We ran r²SCAN on Sc2RuGa2 (space group C2/m) and found that its imaginary dielectric function ε2 (interband only) at 3 eV is 15 and its imaginary dielectric function ε2 (interband only) at 5 eV is 8.5. We ran r²SCAN on Rh2CuGa (space group Fm-3m) and found that its imaginary dielectric function ε2 (interband only) at 3 eV is 13 and its imaginary dielectric function ε2 (interband only) at 5 eV is 5.5. We ran r²SCAN on RhPtCu (space group P3m1) and found that its imaginary dielectric function ε2 (interband only) at 3 eV is 13 and its imaginary dielectric function ε2 (interband only) at 5 eV is 4.8. We ran r²SCAN on Ta4InSnC2 (space group P-6m2) and found that its imaginary dielectric function ε2 (interband only) at 3 eV is 15 and its imaginary dielectric function ε2 (interband only) at 5 eV is 12. When Zr2AgGa3 (space group Cm) is calculated with r²SCAN, the imaginary dielectric function ε2 (interband only) at 0.5 eV is 50, the imaginary dielectric function ε2 (interband only) at 0.75 eV is 44, the imaginary dielectric function ε2 (interband only) at 1 eV is 31, the imaginary dielectric function ε2 (interband only) at 1.25 eV is 24, the imaginary dielectric function ε2 (interband only) at 1.5 eV is 22 and the imaginary dielectric function ε2 (interband only) at 2 eV is 20. We ran r²SCAN on BaCuAgGe2 (space group I-4m2) and found that its imaginary dielectric function ε2 (interband only) at 3 eV is 10 and its imaginary dielectric function ε2 (interband only) at 5 eV is 7.2. We ran r²SCAN on Lu2Ni2In (space group P4/mbm) and found that its imaginary dielectric function ε2 (interband only) at 0.5 eV is 73, its imaginary dielectric function ε2 (interband only) at 0.75 eV is 59, its imaginary dielectric function ε2 (interband only) at 1 eV is 36, its imaginary dielectric function ε2 (interband only) at 1.25 eV is 35, its imaginary dielectric function ε2 (interband only) at 1.5 eV is 25 and its imaginary dielectric function ε2 (interband only) at 2 eV is 17. We ran r²SCAN on NiAuAs2 (space group P-3m1) and found that its imaginary dielectric function ε2 (interband only) at 0.5 eV is 38, its imaginary dielectric function ε2 (interband only) at 0.75 eV is 50, its imaginary dielectric function ε2 (interband only) at 1 eV is 40, its imaginary dielectric function ε2 (interband only) at 1.25 eV is 42, its imaginary dielectric function ε2 (interband only) at 1.5 eV is 41 and its imaginary dielectric function ε2 (interband only) at 2 eV is 22.